{"formula": "GaPdNb", "sg": "P63/mmc", "xc": "r2SCAN", "absorption of a small sphere in water (400 to 700 nm) [μm²/μm³]": 14, "absorption of a small sphere in water (700 to 1350 nm) [μm²/μm³]": 4.1}
{"formula": "GaPd2LaGe", "sg": "P4/nmm", "xc": "r2SCAN", "absorption of a small sphere in water (400 to 700 nm) [μm²/μm³]": 27, "absorption of a small sphere in water (700 to 1350 nm) [μm²/μm³]": 6.5}
{"formula": "Sn7Os3", "sg": "Im-3m", "xc": "r2SCAN", "absorption of a small sphere in water (400 to 700 nm) [μm²/μm³]": 7.5, "absorption of a small sphere in water (700 to 1350 nm) [μm²/μm³]": 8.4}
{"formula": "In3Ba12O4", "sg": "Im-3", "xc": "r2SCAN+rVV10", "absorption of a small sphere in water (400 to 700 nm) [μm²/μm³]": 28, "absorption of a small sphere in water (700 to 1350 nm) [μm²/μm³]": 11}